[hybrid DFT (HSE06)] o-HfO2 (#29), (Sr_{Hf}–Sr_{Hf}) defect complex, charge 0, spin 1, about C1 symmetry, nucleus: O with 1 O at 1.46 Å, 2 Hf at 2.09 to 2.56 Å and 2 Sr at 2.39 to 2.48 Å, part of the defect, 3.35 Å from the atom with the most spin (remark: the electron may be partly the host's own): principal ¹⁷O hyperfine value (smallest in size) = -0.39 MHz, principal ¹⁷O hyperfine value (middle in size) = 0.51 MHz, principal ¹⁷O hyperfine value (largest in size) = 0.68 MHz, core-polarization part of the isotropic ¹⁷O hyperfine coupling = 0.14 MHz